Calculated properties

Task: estimate the r2SCAN+rVV10 result for KMo2S4 (space group P-1).
Answer: magnetization M 0.00 μB per atom

Q: What does PBE give for rhombohedral PaAl2 (space group R-3m, no. 166)?
A: The magnetization M is 0.00 μB per atom.

Q: What does r2SCAN0 give for tetragonal BeClF (space group I-4, no. 82)?
A: The magnetization M is 0.00 μB per atom.

Q: What does PBEsol give for Co3Si (space group P63/mmc)?
A: The magnetization M is 0.00 μB per atom.

Q: What does r2SCAN give for trigonal ordered Zr0.5Ti0.5Cu (space group P3m1, no. 156)?
A: The magnetization M is 0.00 μB per atom.

Q: What does r2SCAN+rVV10 give for KAgPdF6 (space group P312)?
A: The magnetization M is 0.00 μB per atom.

Task: estimate the HSEsol result for triclinic K2SbBrCl5 (space group P-1, no. 2).
Answer: magnetization M 0.00 μB per atom

Q: What does r2SCAN give for tetragonal Ag2TeI4 (space group P4_2/mnm, no. 136)?
A: The magnetization M is 0.00 μB per atom.

Q: What does r2SCAN+U give for Mo2O5 (space group C2/c)?
A: The magnetization M is 0.29 μB per atom.

Task: estimate the r2SCAN result for monoclinic CrTi2S4 (space group C2/m, no. 12).
Answer: magnetization M 0.00 μB per atom

Q: What does rev-vdW-DF2 give for monoclinic Pb2Bi2O4S (space group P2/m, no. 10)?
A: The magnetization M is 0.00 μB per atom.

Q: What does PBE give for cubic Li4Ru7As6 (space group Im-3m, no. 229)?
A: The magnetization M is 0.25 μB per atom.